LiMnF4 (P21/c, #14) | HSE06+D3 | formation energy per atom -2.88 eV/atom